DFT results

[r²SCAN] tetragonal Hf2Al5Ge (space group P-4m2, #115): incompressibility = 115 GPa
[r²SCAN] triclinic MoCu3 (space group P-1, #2): E_f = 0.05 eV per atom
[PBEsol+DMFT at 600 K with a fixed double counting, paramagnetic] Nb8V3N12 (space group P-31m), double counting: fixed, bands: pbesol, kelvin: 600: DMFT gap in the paramagnetic phase = 0.0 eV, mass enhancement m*/m from DFT+DMFT = 2.73, γ_DMFT per f.u. = 86.0 mJ/(mol K²), largest long-lived local moment along one axis in paramagnetic DMFT = 1.60 μB, maximum DMFT instantaneous local moment √⟨m_z²⟩ = 2.19 μB
[r²SCAN] Ca2Y2O5 (space group C2/m): volumetric mass density = 4.05 g/cc, cohesive energy per atom = 6.40 eV per atom
[r²SCAN] Mg-Tschermak orthopyroxene (MgAl2SiO6): magnetic moment per atom = 0.00 μB per atom
[r²SCAN] CrNiC (space group Pbcm): magnetic moment per atom = 0.00 μB per atom
[r2SCAN+U] Li2VF6 (space group P42/mnm): volume = 10.3 A^3/atom
[r2SCAN+rVV10] ZrP2S6 (space group C2/m): shear modulus G = 10 GPa, Young's modulus E = 25 GPa